[HSE06 ΔSCF on r2SCAN+rVV10 geometries] pristine InP(110), C atom (bonded to O and 2 C, and to P of the surface) of intact adsorbed hexafluoroacetylacetone (enol), coverage 0.68 per nm² (remark: not checked against measurements): ΔEB(C 1s) vs. C bonded to O and 2 C in Hhfac(g) (heavy-neighbor distances 1.31, 1.36 and 1.52 Å) = -2.56 eV
[PBEsol ΔSCF on r2SCAN+rVV10 geometries] hydroxylated wz-ZnO(0001) (5.6 μ-OH nm⁻²), C atom (in C2H5OZn; bonded to 3 H and C) of the adsorbed product of the step O-ZnEt* + H2O2 → O-Zn(OEt)* + H2O (earlier: ZnEt2 binds at O-H and loses Et as C2H6), coverage 0.92 per nm² (remark: not checked against measurements; the slab has an unscreened polarization field; the product may have lower forms): C 1s chemical shift with respect to C bonded to 3 H and C in diethylzinc vapor = -2.20 eV
[HSE06 ΔSCF on r2SCAN+rVV10 geometries] bare AlN(10-10), C atom (bonded to 2 F and C) of intact adsorbed hexafluorobutadiene, coverage 1.08 per nm² (remark: not checked against measurements; at best metastable, as a reacted form is lower; less sure, as electrons probably drifted into a level that the hole pulls down): C 1s core-level shift with respect to C bound to 2 F and another C in gaseous C4F6 = -1.36 eV
[r2SCAN ΔSCF on r2SCAN+rVV10 geometries] p(2×2)-O/Pt(111) (0.25 ML, fcc hollow), C atom (in C9H9O3Ru; bonded to 3 H and C) of the adsorbed product of the step Ru(dmbd)(CO)3 → C9H9O3Ru* + H* (Ru(dmbd)(CO)3 dissociates at a C-H bond of one of the diene's methyls; dmbd = 2,3-dimethylbutadiene), coverage 0.94 per nm² (remark: not checked against measurements; the program warned about the relaxation's electronic state; the product may have lower forms): core-level C 1s binding-energy shift (relative to C bonded to 3 H and C in gaseous Ru(dmbd)(CO)3, after adding the adsorbate-free surface's work function) = -0.86 eV, initial-state part of the C 1s shift (relative to C bonded to 3 H and C in gaseous Ru(dmbd)(CO)3, after adding the adsorbate-free surface's work function) = 0.97 eV, final-state (screening) part of the C 1s shift (relative to C bonded to 3 H and C in gaseous Ru(dmbd)(CO)3, after adding the adsorbate-free surface's work function) = -1.83 eV
[PBEsol ΔSCF on r2SCAN+rVV10 geometries] β-Si3N4(0001) (6.0 NH2/nm², 6.0 NH/nm²), C atom (in a molecule with no bond to the surface; bonded to 4 C) of intact adsorbed tBuCOOH, coverage 0.67 per nm² (remark: not checked against measurements): core-level C 1s binding-energy shift (relative to C bonded to 4 C in gaseous tBuCOOH) = -1.78 eV
[r2SCAN ΔSCF on r2SCAN+rVV10 geometries] Ge(100)-(2×1) with the dangling bond of every dimer atom saturated by one H, C atom (in C4H12NSi; bonded to 3 H and C; one of 2 alike) of the adsorbed product of the step Ge-H* + SiH2(NEt2)2 → Ge-SiH2(NEt2)* + HNEt2, coverage 0.78 per nm² (remark: not checked against measurements; the product may have lower forms): shift in C 1s core-electron binding energy from that of C bonded to 3 H and C in gas-phase SiH2(NEt2)2 = -0.70 eV, initial-state part of the C 1s shift (relative to C bonded to 3 H and C in gaseous SiH2(NEt2)2) = 0.42 eV, final-state (screening) part of the C 1s shift (relative to C bonded to 3 H and C in gaseous SiH2(NEt2)2) = -1.12 eV
[PBEsol ΔSCF on HSE06 geometries] nitrided SiO2 film on a 4H-SiC(11-20) substrate, C atom (bonded to 1 C at 1.65 Å and 3 Si at 1.91 to 1.95 Å; bonded to the added C; 5.5 Å into the 4H-SiC from the interface) at C on Si's site (charge 0; 6.8 Å into the 4H-SiC from the interface) in a stack (remark: atoms' shifts narrowly missed their lab check; one small model of the interface): shift in the carbon 1s core-electron binding energy from its mean inside the pristine 4H-SiC = 0.62 eV, carbon 1s chemical shift excluding final-state screening, referred to the average photoemission line inside the defect-free SiC (4H polytype) = 0.72 eV, C 1s CLS, final-state part (ref. mean line inside defect-free 4H-SiC) = -0.10 eV
[r2SCAN ΔSCF on r2SCAN+rVV10 geometries] HfO2(001) (monoclinic, clean surface), C atom (bonded to F and 2 C, and to Hf of the surface) of intact adsorbed hexafluorobutadiene, coverage 0.95 per nm² (remark: not checked against measurements; the surface is metastable, as it has a lower form; at best metastable, as a reacted form is lower; a bond of the surface opens): C 1s CLS vs. gaseous C4F6 (C bonded to 2 C and F) = -2.26 eV, initial-state part of the C 1s shift (relative to C bonded to 2 C and F in gaseous C4F6) = -0.70 eV, final-state (screening) part of the C 1s shift (relative to C bonded to 2 C and F in gaseous C4F6) = -1.56 eV
[PBEsol ΔSCF on r2SCAN+rVV10 geometries] pristine CoSi2(111) terminated by a complete Si–Co–Si triple layer, C atom (in CH3; bonded to 3 H, and to Si of the surface) of reacted AlMeCl2 (split into AlCl2 (on Co) and CH3 (on Si)), coverage 0.91 per nm² (remark: not checked against measurements; other products may be lower): core-level C 1s binding-energy shift (relative to C bonded to 3 H and Al in gaseous AlMeCl2, after adding the adsorbate-free surface's work function) = -2.16 eV
[r2SCAN ΔSCF on r2SCAN+rVV10 geometries] bare W(110), C atom (in CH3O; bonded to 3 H and O) of reacted Si(nPr)(OMe)3 (split into C5H13O2Si (on W) and CH3O (on W)), coverage 0.67 per nm² (remark: not checked against measurements; other products may be lower): core-level C 1s binding-energy shift (relative to C bonded to 3 H and O in gaseous Si(nPr)(OMe)3, a mean over 3 such atoms, after adding the adsorbate-free surface's work function) = -1.27 eV, initial-state part of the C 1s shift (relative to C bonded to 3 H and O in gaseous Si(nPr)(OMe)3, a mean over 3 such atoms, after adding the adsorbate-free surface's work function) = 1.18 eV, final-state (screening) part of the C 1s shift (relative to C bonded to 3 H and O in gaseous Si(nPr)(OMe)3, a mean over 3 such atoms, after adding the adsorbate-free surface's work function) = -2.45 eV
[PBEsol ΔSCF on r2SCAN+rVV10 geometries] hydroxylated m-ZrO2(001) at a bridging OH coverage of 7.5 nm⁻², C atom (in C12H29N3Ta; bonded to N and 3 C) of the adsorbed product of the step O-H* + Ta(NtBu)(NEt2)3 → O-Ta(NtBu)(NEt2)2* + HNEt2, coverage 0.93 per nm² (remark: not checked against measurements; the product may have lower forms): core-level C 1s binding-energy shift (relative to C bonded to N and 3 C in gaseous Ta(NtBu)(NEt2)3) = -0.32 eV
[HSE06 ΔSCF on r2SCAN+rVV10 geometries] α-cristobalite SiO2(101) with 4.9 single silanols per nm², C atom (in C12H34HfN4; bonded to 3 H and N; C-N 1.48 Å; one of 3 alike) of reacted Hf(NEtMe)4 (turned into C12H34HfN4 (with H2 from the slab, on O)), coverage 0.61 per nm² (remark: not checked against measurements; other products may be lower): C 1s core-level shift (CLS) vs. C bonded to 3 H and N in gas-phase TEMAH, averaged over 4 such atoms = 0.67 eV
[HSE06 ΔSCF on r2SCAN+rVV10 geometries] pristine GaN(10-10), C atom (bonded to 3 H and Si; one of 3 alike) of intact adsorbed SiMe3Cl, coverage 1.01 per nm² (remark: not checked against measurements; at best metastable, as a reacted form is lower): core-level shift (CLS) of C 1s relative to the C atom with 3 H and one Si as nearest neighbors in the free Me3SiCl molecule = -0.48 eV
[r2SCAN ΔSCF on r2SCAN+rVV10 geometries] 0.25 ML O(hcp)/Ru(0001)-(2×2), C atom (in C13H17HfO; bonded to 3 H and C; 1.7 Å above the adsorbate-free surface's top heavy atom) of reacted Hf(MeCp)2Me(OMe) (split into C13H17HfO (on O) and CH3 (on Ru)), coverage 0.57 per nm² (remark: not checked against measurements; other products may be lower): core-level C 1s binding-energy shift (relative to C bonded to 3 H and C in gaseous Hf(MeCp)2Me(OMe), after adding the adsorbate-free surface's work function) = -0.76 eV, initial-state part of the C 1s shift (relative to C bonded to 3 H and C in gaseous Hf(MeCp)2Me(OMe), after adding the adsorbate-free surface's work function) = 1.60 eV, final-state (screening) part of the C 1s shift (relative to C bonded to 3 H and C in gaseous Hf(MeCp)2Me(OMe), after adding the adsorbate-free surface's work function) = -2.36 eV
[r2SCAN ΔSCF on r2SCAN+rVV10 geometries] fluorine-terminated anatase TiO2(101) with 5.2 terminal and 5.2 bridging F atoms per square nanometre, C atom (bonded to 3 H and C; one of 2 alike) of intact adsorbed iPrOH, coverage 0.86 per nm² (remark: not checked against measurements): C 1s BE shift relative to C bonded to 3 H and C in isolated gas-phase IPA, 2-atom average = 0.39 eV, initial-state part of the C 1s shift (relative to C bonded to 3 H and C in gaseous iPrOH, a mean over 2 such atoms) = 1.52 eV, final-state (screening) part of the C 1s shift (relative to C bonded to 3 H and C in gaseous iPrOH, a mean over 2 such atoms) = -1.13 eV
[r2SCAN ΔSCF on r2SCAN+rVV10 geometries] adsorbate-free Co (0001) facet, C atom (in C6H18N3Ti; bonded to 3 H and N; one of 6 alike) of the adsorbed product of the step Ti(NMe2)4 → Ti(NMe2)3* + NMe2*, coverage 1.19 per nm² (remark: not checked against measurements; the product may have lower forms; the hole is probably overscreened in this small cell; a charge-transfer final state, so the main line may lie higher): core-level C 1s binding-energy shift (relative to C bonded to 3 H and N in gaseous Ti(NMe2)4, a mean over 8 such atoms, after adding the adsorbate-free surface's work function) = 0.25 eV, final-state (screening) part of the C 1s shift (relative to C bonded to 3 H and N in gaseous Ti(NMe2)4, a mean over 8 such atoms, after adding the adsorbate-free surface's work function) = -1.43 eV